DFT results

MS2 run on In2AlGaN4 in Cm, (100) plane strained biaxially by +1% finished: calculated minimum direct band gap = 0.799 eV
PBE0@PBE run on Al4AsSb3 in I-42m, -2.4% biaxial strain in the (001) plane finished: calculated minimum direct band gap = 2.288 eV
r²SCAN+D3(BJ) run on GaBNP in P-6m2, (0001) in-plane biaxial strain of +2.4%, no out-of-plane cell relaxation finished: calculated minimum direct band gap = 0.676 eV
HSE06@PBE run on rutile ZnF2, -3% uniaxial strain parallel to [001] finished: calculated minimum direct band gap = 6.081 eV; vs experiment: unstrained ZnF2 (P42/mnm): band gap 7.0 eV
DFT-PBE run on H2TaNbO6 in R-3 finished: calculated minimum direct band gap = 2.664 eV
PBEsol0 run on Ga3AlSb2As2 in P-4m2 finished: calculated minimum direct band gap = 1.601 eV
GW (G0W0@PBEsol) run on SnSi5C6 in P3m1 finished: calculated minimum direct band gap = 3.215 eV
DFT-PBE run on elpasolite Rb2NaYF6 in Fm-3m finished: calculated minimum direct band gap = 6.492 eV